| formula | case | functional | remark | result |
|---|---|---|---|---|
| amorphous In-Ga-Zn oxide (In:Ga:Zn = 1:3:2) | Ga atom (bonded to 4 O at 1.83 to 1.87 Å) (the lower in coupling of 2 such), defect-free, quenched sample 5 | LAK on r2SCAN geometries | such values missed their lab check; a learned potential made the glass | ⁷¹Ga quadrupole coupling constant (C_Q) 10.3 MHz |
| a-InGaO (In:Ga = 2:1) | Ga atom (bonded to 5 O; 3.13 Å from the defect) at an O vacancy holding two H (charge 0; as two H on metals; the missing O was bonded to 3 In and 1 Ga; nearest metals Ga at 1.9 Å, In at 2.2 Å, In at 2.3 Å, In at 2.5 Å and In at 3.4 Å) | DFT-r2SCAN | such values missed their lab check; a learned potential made the glass; the sign means little, as η is near 1 | ⁷¹Ga quadrupole coupling constant (C_Q) 12.3 MHz; asymmetry parameter η of the electric field gradient tensor 0.96 |
| non-crystalline Ga₂O₃ | Ga atom (bonded to 5 O; 3.21 Å from the defect) at interstitial H (charge -1; as a hydroxyl; nearest metals Ga at 2.3 Å, Ga at 2.5 Å, Ga at 2.6 Å, Ga at 2.9 Å and Ga at 3.2 Å) | HSE06 on r2SCAN geometries | such values missed their lab check; a learned potential made the glass; metals trap two of the electrons, and in HSE06 such forms are almost never as stable as charge +1; includes a lasting rearrangement of the glass | ⁷¹Ga quadrupole coupling constant (C_Q) 21.6 MHz |
| amorphous In-Ga-Zn oxide (In:Ga:Zn = 4:1:1) | Ga atom (bonded to 5 O; 3.33 Å from the defect) at interstitial H (charge -1; as H on metal; nearest metals Zn at 1.8 Å, In at 1.8 Å, In at 2.8 Å, Ga at 2.9 Å and In at 3.0 Å) | DFT-r2SCAN | such values missed their lab check; a learned potential made the glass; usually not the lowest form at this charge | ⁷¹Ga quadrupole coupling constant (C_Q) 8.2 MHz; asymmetry parameter η of the electric field gradient tensor 0.74 |
| amorphous InGaZnO_x (In/Ga/Zn molar ratio 4/2/3) | Ga atom (bonded to 5 O; 3.56 Å from the defect) at an O vacancy holding two H (charge 0; as two H on metals; the missing O was bonded to 4 In; nearest metals In at 2.1 Å, In at 2.2 Å, In at 2.6 Å, In at 2.6 Å and In at 3.3 Å) | HSE06 on r2SCAN geometries | such values missed their lab check; a learned potential made the glass | ⁷¹Ga quadrupole coupling constant (C_Q) 16.4 MHz |
| non-crystalline InGaZnO₄ | Ga atom (bonded to 4 O; 2.60 Å from the defect) at interstitial H (charge +1; as a hydroxyl; nearest metals Ga at 2.4 Å, Ga at 2.6 Å, In at 2.7 Å, In at 2.8 Å and In at 2.8 Å) | LAK on r2SCAN geometries | such values missed their lab check; a learned potential made the glass | ⁷¹Ga quadrupole coupling constant (C_Q) -8.8 MHz |
| a-GaZnO (Ga:Zn = 1:5) | Ga atom (bonded to 4 O; 3.31 Å from the defect) at an O vacancy (charge 0; the missing O was bonded to 4 Zn; nearest metals Zn at 1.4 Å, Zn at 1.9 Å, Zn at 1.9 Å, Ga at 3.3 Å and Zn at 3.5 Å) | HSE06 on r2SCAN geometries | such values missed their lab check; a learned potential made the glass; the sign means little, as η is near 1 | ⁷¹Ga quadrupole coupling constant (C_Q) -17.7 MHz |
| amorphous InGaZnO_x (In/Ga/Zn molar ratio 10/1/1) | Ga atom (bonded to 5 O; 2.47 Å from the defect) at an O vacancy holding two H (charge +2; as one H on metal and a hydroxyl; the missing O was bonded to 3 In and 1 Zn; nearest metals In at 1.9 Å, In at 2.3 Å, Zn at 2.6 Å, In at 2.8 Å and In at 3.4 Å) | LAK on r2SCAN geometries | such values missed their lab check; a learned potential made the glass | ⁷¹Ga quadrupole coupling constant (C_Q) -14.3 MHz |